Simulation summary

At the ωB97X-D3(BJ) level, gaseous Ru(CO)2(NH3)⁻ (doublet, anion of: amminedicarbonylruthenium) shows a Hirshfeld spin population on the ammine ligand of 0.08.

At the ωB97X-D3(BJ) level, gaseous HfF3(NH3) (name: amminetrifluorohafnium) shows a Hirshfeld spin population on the ammine ligand of 0.05.

At the ωB97X-D3(BJ) level, gaseous HfCl2(NH3)⁻ (doublet, anion of: amminedichlorohafnium) shows a Hirshfeld spin population on the ammine ligand of 0.01.